{"formula": "GaOY₃", "sg": "Pm-3m", "xc": "HSE06", "DOS near EF (about ±0.2 eV) [states/eV per atom]": 0.493, "isotropic shear modulus μ (Hill approximation) [GPa]": 51.18, "polycrystalline Young's modulus (Hill) [GPa]": 128.9, "C11 [GPa]": 161.3, "C12 [GPa]": 53.42, "C44 [GPa]": 49.41}
{"formula": "CsH₂I", "sg": "Pmmn", "case": "(001) plane strained biaxially by +0.8%", "xc": "WC", "volume per atom [Å^3/atom]": 30}
{"formula": "Zr2AgAuZn2", "sg": "P-6m2", "case": "at 7.5 GPa", "xc": "HSE06", "remark": "without LO-TO splitting", "highest phonon wavenumber at q = 0 (without LO–TO splitting) [cm^-1]": 251}
{"formula": "AlBiLiO₆Sc", "sg": "R3", "case": "-1.5% uniaxial deformation along [1-100]", "xc": "r²SCAN", "static εr": 14}
{"formula": "HgPbSe₂", "sg": "Pmc2₁", "xc": "AM05", "formation energy from the elements [eV/atom]": -0.3}
{"formula": "TiIrCu2", "sg": "P4/mmm", "xc": "PBEsol", "DOS near EF (about ±0.2 eV) [states/eV per atom]": 0.868, "mean carrier speed at the Fermi energy [10⁵ m/s]": 2.664, "isotropic shear modulus μ (Hill approximation) [GPa]": 72.27, "polycrystalline Young's modulus (Hill) [GPa]": 194.4, "C11 [GPa]": 279.4, "C12 [GPa]": 196.6}
{"formula": "Cd₆MgSe₆Te", "sg": "R3m", "xc": "LDA", "electron effective mass [mₑ]": 0.05}
{"formula": "Ti2Hg", "sg": "I4/mmm", "xc": "PBEsol", "Debye temperature from elastic constants [K]": 273.5}
{"formula": "Ru₂TaZr", "sg": "Fm-3m", "xc": "PBEsol", "DOS near EF (about ±0.2 eV) [states/eV per atom]": 0.872, "mean carrier speed at the Fermi energy [10⁵ m/s]": 3.946, "isotropic shear modulus μ (Hill approximation) [GPa]": 53.29, "polycrystalline Young's modulus (Hill) [GPa]": 148.6, "C11 [GPa]": 280.1, "C12 [GPa]": 212.1}
{"formula": "Al₃ZnZr₂", "sg": "R-3m", "xc": "r2SCAN+SOC", "theoretical VBM–CBM gap [eV]": 0.0}
{"formula": "ZnTlAlSe3Te", "sg": "P1", "case": "-1.5% biaxial strain in the (001) plane", "xc": "r²SCAN", "softest optical mode frequency at q = 0 (negative if unstable) [cm^-1]": 55.45}
{"formula": "HfMgRh₄Zn₂", "sg": "P4/mmm", "xc": "MACE-MPA-0 (machine-learned potential)", "incompressibility [GPa]": 159}
{"formula": "Al₂GaIr₂Ti₃Zn", "sg": "Amm2", "xc": "GAM", "formation energy from the elements [eV/atom]": -0.5}
{"formula": "BaSrLaNbO6", "sg": "Cm", "xc": "rev-vdW-DF2", "remark": "doubtful: the cell and its end members may not have kept one structure", "mixing energy relative to Ba₂LaNbO₆ and Sr₂LaNbO₆ in the C2/m structure [meV per atom]": 4.115}
{"formula": "CuHfTiZn", "sg": "P4mm", "xc": "r²SCAN", "DOS near EF (about ±0.2 eV) [states/eV per atom]": 0.345, "mean carrier speed at the Fermi energy [10⁵ m/s]": 4.831, "Drude plasma energy ħω_p averaged over directions [eV]": 3.694, "unscreened plasma energy in the basal plane [eV]": 4.180, "Drude plasma frequency for light polarized along c [eV]": 2.446, "direction-averaged ρλ [10⁻¹⁶ Ω m²]": 19.02}
{"formula": "AlSr", "sg": "Cmcm", "xc": "PBEsol", "formation energy from the elements [eV/atom]": -0.2}
{"formula": "Au₄Ba₂GaIn₂Zn", "sg": "C222", "xc": "HSE06", "softest optical mode frequency at q = 0 (negative if unstable) [cm^-1]": 21.73}
{"formula": "Al₂BaPo₄", "sg": "I422", "xc": "PET-MAD-S 1.6 (machine-learned potential)", "C44 [GPa]": 15.91, "Poisson's ratio from the Hill-averaged bulk and shear moduli": 0.241, "vL (polycrystal) [km s⁻¹]": 2.510, "polycrystalline transverse sound velocity [km s⁻¹]": 1.465, "Debye temperature from elastic constants [K]": 143.0}
{"formula": "AlGaAs2O8", "sg": "I-4m2", "xc": "PBEsol", "formation energy from the elements [eV/atom]": -1.6}
{"formula": "BiGaO₂S", "sg": "P4mm", "xc": "rVV10", "incompressibility [GPa]": 95}
{"formula": "Au₂InPdSb₂", "sg": "R3m", "xc": "HSE06", "theoretical VBM–CBM gap [eV]": 0.0}
{"formula": "PdSbTa₆", "sg": "Pm-3", "xc": "LDA", "DOS near EF (about ±0.2 eV) [states/eV per atom]": 1.460}
{"formula": "Rh5CuAl4", "sg": "P4/mmm", "xc": "PET-OMat-S (machine-learned potential)", "formation energy from the elements [eV/atom]": -0.9}
{"formula": "Ag₃Li", "sg": "Pm-3m", "xc": "HSE06", "formation energy from the elements [eV/atom]": -0.1}